A Zn atom (neighbours O at 1.89, 1.91, 1.96 and 2.16 Å; nearest metal In at 3.10 Å; 4.48 Å from the defect) at interstitial H (charge 0; as H on metal; nearest metals Zn at 1.7 Å, In at 2.6 Å, In at 2.8 Å, In at 3.0 Å and Ga at 3.2 Å) in a-InGaZnO₄ at a low density of 4.75 g/cm³ was studied in DFT-r2SCAN (remark: a learned potential made the glass; the structure isn't a minimum in HSE06; the isotropic part lacks core polarization; this form is never the stable one in HSE06), where its isotropic value of the ⁶⁷Zn hyperfine A tensor equals 0.0 MHz, its ⁶⁷Zn HFC tensor principal value of least magnitude equals -0.7 MHz, its intermediate-magnitude principal value of the ⁶⁷Zn hyperfine tensor equals -1.6 MHz and its largest-magnitude principal value of the ⁶⁷Zn hyperfine tensor equals 2.2 MHz.

Within HSE06 on r2SCAN geometries, a Zn atom (neighbours O at 1.98, 2.00, 2.01 and 2.18 Å; nearest metal Zn at 2.71 Å; 3.96 Å from the defect) at interstitial H (charge 0; as H on metal; nearest metals Zn at 1.7 Å, Zn at 1.7 Å, Ga at 2.9 Å, Zn at 3.0 Å and Zn at 3.1 Å) in Ga-Zn-O in the amorphous phase (Ga:Zn at. ratio 1:5) (remark: a learned potential made the glass; the structure isn't a minimum in HSE06; the isotropic part lacks core polarization; this form is never the stable one in HSE06) is found to have an isotropic value of the ⁶⁷Zn hyperfine A tensor of -7.9 MHz, a ⁶⁷Zn HFC tensor principal value of least magnitude of -6.7 MHz, an intermediate-magnitude principal value of the ⁶⁷Zn hyperfine tensor of -8.3 MHz and a largest-magnitude principal value of the ⁶⁷Zn hyperfine tensor of -8.8 MHz.